Task: estimate the DFT (r2SCAN) result for an O atom (neighbours Zn at 1.90 Å (which has 4 O), Zn at 1.96 Å (3 O), Zn at 2.01 Å (4 O); 1.62 Å from the defect) at an O vacancy holding one H (charge 0; as H on metal; the missing O was bonded to 2 Ga and 1 Zn; nearest metals Ga at 1.9 Å, Ga at 2.1 Å, Zn at 2.5 Å, Zn at 2.8 Å and Zn at 2.8 Å) in amorphous gallium zinc oxide with an atomic Ga:Zn ratio of 1:5 (remark: not checked against measurements; a learned potential made the glass; it may ionize in a larger cell; this form is never the stable one in HSE06).
Answer: Fermi contact coupling A_iso of ¹⁷O -41.9 MHz, smallest-magnitude principal component of the oxygen-17 hyperfine interaction -26.4 MHz, principal ¹⁷O hyperfine coupling constant of intermediate magnitude -26.8 MHz and ¹⁷O HFC tensor principal value of greatest magnitude -72.4 MHz

Task: estimate the LAK on r²SCAN geometries result for an O atom (neighbours Zn at 1.86 Å (which has 4 O), Zn at 1.91 Å (4 O), In at 2.05 Å (3 O); 5.09 Å from the defect) at an O vacancy holding one H (charge 0; as H on metal; the missing O was bonded to 1 Ga and 2 Zn; nearest metals Ga at 1.7 Å, Zn at 2.8 Å, Zn at 2.8 Å, In at 3.0 Å and In at 3.6 Å) in low-density a-InGaZnO4 (ρ = 4.75 g/cm³) (remark: not checked against measurements; a learned potential made the glass; this form is never the stable one in HSE06).
Answer: Fermi contact coupling A_iso of ¹⁷O -59.2 MHz, smallest-magnitude principal component of the oxygen-17 hyperfine interaction -48.5 MHz, principal ¹⁷O hyperfine coupling constant of intermediate magnitude -48.8 MHz and ¹⁷O HFC tensor principal value of greatest magnitude -80.3 MHz

Task: estimate the LAK on r²SCAN geometries result for an O atom (neighbours In at 2.10 Å (which has 4 O), In at 2.14 Å (6 O), In at 2.17 Å (5 O), In at 2.52 Å (6 O); 2.51 Å from the defect) at an O vacancy with one H 3.3 Å away (charge 0; as H on metal; the missing O was bonded to 3 In; the metals nearest to the vacant site are In at 1.6 Å, In at 2.1 Å, In at 2.4 Å, In at 3.1 Å and In at 3.8 Å) in amorphous form of In2O3 (remark: not checked against measurements; a learned potential made the glass; this form is never the stable one in HSE06).
Answer: Fermi contact coupling A_iso of ¹⁷O -64.9 MHz, smallest-magnitude principal component of the oxygen-17 hyperfine interaction -54.1 MHz, principal ¹⁷O hyperfine coupling constant of intermediate magnitude -54.6 MHz and ¹⁷O HFC tensor principal value of greatest magnitude -86.0 MHz

Task: estimate the LAK on r²SCAN geometries result for an O atom (neighbours Zn at 2.02 Å (which has 4 O), Zn at 2.05 Å (4 O), Zn at 2.07 Å (5 O), In at 2.11 Å (5 O); 2.41 Å from the defect) at an O vacancy with one H 4.0 Å away (charge 0; as H on metal; the missing O was bonded to 2 In and 2 Zn; the metals nearest to the vacant site are Ga at 1.8 Å, In at 2.0 Å, Zn at 2.1 Å, Zn at 2.8 Å and Zn at 3.3 Å) in amorphous In-Ga-Zn oxide (In:Ga:Zn = 1:1:2) (remark: not checked against measurements; a learned potential made the glass; this form is never the stable one in HSE06).
Answer: Fermi contact coupling A_iso of ¹⁷O -27.0 MHz, smallest-magnitude principal component of the oxygen-17 hyperfine interaction -17.7 MHz, principal ¹⁷O hyperfine coupling constant of intermediate magnitude -17.9 MHz and ¹⁷O HFC tensor principal value of greatest magnitude -45.4 MHz